Simulation summary

[PBEsol] Zr2Nb2CO3 (space group Cmmm): lowest zone-centre optic mode frequency (negative when imaginary) = -233.1 cm^-1
[rMS-RPBEl] FeMn3B2 (space group #42), +1% biaxial strain in the (001) plane: density of states within about 0.2 eV of the Fermi energy = 1.030 states/eV per atom, strain energy = 2.475 meV per atom, mean in-plane normal stress in the tension-positive convention = 4.322 GPa
[LDA] YRh4P3 (space group P4/mmm), on the lattice of CaRh4P3: computed E_g = 0.00 eV
[HISS] Co2Al2Si (space group P-3m1): density of states within about 0.2 eV of the Fermi energy = 0.388 states/eV per atom, Hill shear modulus = 112.3 GPa, VRH Young's modulus = 281.9 GPa, single-crystal elastic constant C11 = 340.8 GPa, single-crystal elastic constant C12 = 152.2 GPa, single-crystal elastic constant C13 = 102.0 GPa
[r2SCAN] α-Si3N4 (space group P31c): unit-cell parameter a = 7.752 Å, c-axis lattice parameter = 5.619 Å, mass per unit volume = 3.186 g cm⁻³, mean NN distance = 1.727 Å, min. N–1NN distance = 1.720 Å, maximum first-shell N–neighbour separation r_max = 1.749 Å [measured: a = 7.753, c = 5.618 Å (α, X-ray diffraction), density = 3.19 g/cm³ (α, powder, X-ray density, X-ray diffraction)]
[HSE06] ZrInSe (space group #129): E_f = -0.87 eV atom⁻¹
[SCAN+rVV10] ScZn3 (space group P63/mmc): density of states within about 0.2 eV of the Fermi energy = 0.434 states/eV per atom
[r2SCAN+D3(BJ)] Rb2NbSeCl5 (space group #107): V/N = 28.2 Å3/atom
[SCAN] SbAlPAs (space group #115) (remark: doubtful: it includes the strain energy of another functional's geometry): E_f = 0.02 eV atom⁻¹
[r2SCAN] Ta4GaSi (space group #97), on the lattice of Zr4GaSi: mean NN distance = 2.788 Å, Ta-site bond length averaged over the 15 nearest neighbours = 3.241 Å
[SevenNet-l3i5 (machine-learned potential)] LaScO2 (space group #166): bulk modulus = 111 GPa
[r2SCAN+D3(BJ)] BeZn3SeS3 (space group #25): average high-frequency dielectric constant = 5.523, mean long-wavelength refractive index = 2.350